Calculated properties

Q: What does TPSS give for HfMoN2F2 (P-4m2) (using the HfZrN2F2 cell parameters)?
A: The calculated band gap is 0.31 eV.

Q: What does PBE give for PdNiZn2 (Pmmm)?
A: The lowest optical phonon at the zone centre (negative if imaginary) is 124.8 cm⁻¹.

Q: What does PBE give for Rb2CdHfS4 (P-6m2)?
A: The volume is 32.2 Å³ per atom.

Q: What does PBE give for KAlMo2O8 (P-3m1) (remark: doubtful)?
A: The electron effective mass is 3.72 electron masses.

Q: What does PBEsol give for La2YTaO7 (Cmmm) (remark: doubtful)?
A: The electron effective mass is 0.77 electron masses.

Task: estimate the PBE result for ordered W0.5Mo0.5N (P3m1) ([11-20] axis strained uniaxially by -0.5%).
Answer: mean transverse strain 0.167 %

Q: What does PBEsol give for In2NAs (P3m1)?
A: The volume is 21.3 Å³ per atom.

Task: estimate the LDA result for Bi2FeAlO6 (R3) (remark: not the ground state; doubtful: it includes the strain energy of another functional's geometry).
Answer: formation energy -1.81 eV per atom

Task: estimate the revPBE result for MnMo3P4 (P-6m2) (pressurized to 7.5 GPa).
Answer: magnetic moment 0.00 μB per atom

Q: What does PBE+U give for SrCoF4 (I4/mcm)?
A: The lattice constant a is 5.708 Å and the lattice constant c is 10.97 Å.

Q: What does PBE give for KMoAl2F6 (Fm-3m) (using the KMoTl2F6 cell parameters)?
A: The magnetic moment is 0.30 μB per atom.

Q: What does r²SCAN give for PtCuAl (F-43m)?
A: The volume is 15.5 Å³ per atom.

Q: What does PW91 give for cubic GeTe (Fm-3m)?
A: The calculated band gap is 0.32 eV.
In the lab, GeTe (R3m) shows an optical gap of 0.8 eV (crystalline, approximate absorption edge, probably Burstein-shifted above the true gap).

Q: What does PBE give for Ni2Ge (Pnma)?
A: The lattice constant a is 5.151 Å, the lattice constant b is 3.836 Å, the lattice constant c is 7.287 Å, the density is 8.765 g/cm³ and the mean distance to the nearest neighbour is 2.393 Å.

Task: estimate the SevenNet-0 (machine-learned potential) result for MgCuZn2O4 (P-42m).
Answer: bulk modulus 127 GPa

Task: estimate the GFN1-xTB (tight binding) result for wurtzite Si0.5Ge0.5 (P6_3mc) ([11-20] axis strained uniaxially by +1.2%).
Answer: volume 23.3 Å³ per atom

Task: estimate the LDA result for ordered Zr0.5Ti0.5Ge (P-6m2) (relaxed from P3m1).
Answer: calculated band gap 0.00 eV

Q: What does PBEsol give for WVC2 (P3m1)?
A: The calculated band gap is 0.00 eV.

Q: What does PBE+rVV10L give for MgLa2O4 (I4/mmm) (uniaxial strain ∥ [110]: +2.4%, transverse dimensions constant)?
A: The electron effective mass is 0.59 electron masses.

Q: What does LDA give for C54 TiGe2 (-2.25% (001) biaxial strain)?
A: The density of states within about 0.2 eV of the Fermi level is 0.381 states/eV per atom.

Q: What does LDA give for V3NbC3Si (Immm)?
A: The calculated band gap is 0.00 eV.

Task: estimate the PBEsol result for Mg3Al2O6 (R3m).
Answer: lattice constant a 3.148 Å, lattice constant c 40.42 Å, density 3.202 g/cm³, mean distance to the nearest neighbour 1.920 Å, shortest distance from Mg to its first shell of neighbours 1.925 Å and longest distance from Mg to its first shell of neighbours 1.976 Å

Task: estimate the PBEsol result for ordered Ga0.5Al0.5P (P-4m2).
Answer: lattice constant a 3.859 Å, lattice constant c 5.452 Å, density 3.245 g/cm³ and mean distance to the nearest neighbour 2.362 Å

Q: What does PBE give for ordered Mg0.5Cd0.5S0.5Se0.5 (Pmm2)?
A: The formation energy is -0.98 eV per atom.

Q: What does PET-MAD-S 1.6+D3(BJ) (machine-learned potential) give for GeSi2O6 (C222) (remark: without LO-TO splitting)?
A: The highest zone-center phonon is 1157 cm⁻¹.

Q: What does vdW-DF-cx give for Pd2AuAg (C2/m)?
A: The transverse speed of sound in a polycrystal is 1.951 km/s and the elastic Debye temperature is 260.5 K.

Q: What does PBE+U give for Ag2Mn9O19 (C2/m)?
A: The formation energy is -1.54 eV per atom.

Task: estimate the LDA result for SnGe2Te3 (C2/m).
Answer: volume 27.1 Å³ per atom

Q: What does r2SCAN+rVV10 give for Sn6C5Ge (P3m1)?
A: The density of states within about 0.4 eV of the Fermi level is 0.117 states/eV per atom.

Task: estimate the r²SCAN result for HfTi3Si4 (P21/m).
Answer: volume 15.3 Å³ per atom

Task: estimate the PBEsol result for WReO6 (Pmma).
Answer: density 7.208 g/cm³, mean distance to the nearest neighbour 1.877 Å, lattice constant a 5.333 Å, lattice constant b 3.773 Å, lattice constant c 10.67 Å and mean distance from the Re site to its 6 nearest neighbours 1.876 Å

Task: estimate the PBEsol+SOC result for a two-dimensional structure of GaSBr.
Answer: ionization energy 6.30 eV